Calculated properties

Crystal  Symmetry  Case  Method  Remark  Substitution energy [eV]
GaAl4PAs4  P1  Si atom occupying an As lattice site (site 4 of 4), 1 out of 12  r2SCAN meta-GGA  doubtful  2.5
ordered Ni2Ge0.5Si0.5  P4mm  Pt atom occupying a Ni lattice site (12-fold site), 1 out of 16  DFT (PBEsol)  -  0.4
titanium silicide Ti2Si3  Fmmm  Zr atom occupying a Ti lattice site (11-fold site), 1 out of 12  r²SCAN+SOC  -  -0.5
Ta5W3  P4/mmm  Pb substituting for Ta (site 3 of 3), 1 in 20  MACE-MPA-0 (machine-learned potential)  -  2.1
Hf2TaS4Se2  P-3m1  Cl atom occupying a S lattice site (site 2 of 2), 1 out of 16  r²SCAN+D3(BJ)  -  0.1
lanthanum ruthenium iron phosphide LaRuFeP2  I-4m2  Lu atom occupying a La lattice site, 1 out of 5  r²SCAN+SOC  -  0.9
lithium aluminum molybdate (LiAlMo2O8)  P-1  W atom occupying a Mo lattice site (site 1 of 2), 1 out of 8  DFT (PBEsol)  doubtful: the cell isn't fully relaxed  -0.6
Cr-Pt-In compound CrPt6In  P4/mmm  Cu atom occupying a Cr lattice site, 1 out of 4  DFT (PBEsol)  -  0.5